Computed values

Compound  Symmetry  Case  Method  Remark  Result
Ti4CN3  Pm-3m, no. 221  under uniaxial strain of +0.5% in the [110] direction  GFN1-xTB (tight binding)  -  strain-induced change in total energy 0.305 meV atom⁻¹; uniaxial stress (+ tensile, − compressive) 1.484 GPa
TiSiC2  P3m1, no. 156  biaxially strained by -1.5% in the (0001) plane  LDA  -  hole eff. mass (directional harmonic avg.) 0.717 m_e
FeCdOS  R3m, no. 160  -  GGA-PBE  doubtful: the average over energy may be far from the value at the Fermi level itself, and can even change the other way  D(E) averaged from about 0.2 eV below to about 0.2 eV above E_F 0.673 states/eV per atom
LuYO3  P63/mmc  -  SCAN  -  electron band mass 0.40 m_e